Calculated properties

NiCu2 (P-3m1), (0001) surface, 12.2 Å film by LDA -> vacuum work function 5.3 eV
Cu2UGe2(100) slab (I4/mmm, No. 139), 6.0 Å film by PBEsol+SOC -> specific surface energy 1.8 J/m^2
AmOCl (americium(III) oxychloride) (P4/nmm, No. 129) by PBEsol (remark: doubtful) -> electronic DOS in a window of about ±0.2 eV centered on the Fermi energy 1.595 states/eV per atom, spin polarisation in the vicinity of the Fermi level 100 %
Sn2Ag2SiGeSe8 (C2, No. 5) by PBEsol -> formation energy -0.2 eV per atom
Ga5FeRu4(110) slab (P4/mmm, No. 123), 8.4 Å film by HSE06 (remark: doubtful: it includes the strain energy of another functional's geometry) -> specific surface energy 1.6 J/m^2
Sc2Te3 (scandium sesquitelluride) (Fddd, No. 70), (100) surface, 4.1 Å film by mBEEF -> VBM depth below vacuum 5.5 eV
Pt4Ru5(100) slab (I4/mmm, No. 139), 8.1 Å film by PET-OMAD-S (machine-learned potential) -> specific surface energy 2.8 J/m^2
AlNaSe2 (C2/m, No. 12), V_Al (q = 0) center, 32-atom cell by HSE06 -> theoretical largest gap near EF 1.828 eV, theoretical HOMO-LUMO energy gap ΔEHL 0.829 eV, total spin moment ms of the cell 1 μ_B, largest single-site spin moment (m_max) 0.239 μ_B